PBEsol predicts that the hcp Ru (10-10) surface (4.7 Å thick film) has a surface energy of 3.24 J/m².
vdW-DF-C09 predicts that As substituting for S (site 3 of 3) in WMo3S3Se5 (space group P3m1) (1 in 9) (remark: doubtful: it includes the strain energy of another functional's geometry) has a substitution energy of 2.02 eV.